Formula  Functional  Remark  Formation energy (against CH4(g) and H2(g)) [eV]
CH3C(C)CH3 on the Al/Ru-terminated (110) surface of RuAl  optB88-vdW//rev-vdW-DF2  the same calculation in rev-vdW-DF2 missed its lab check  2.73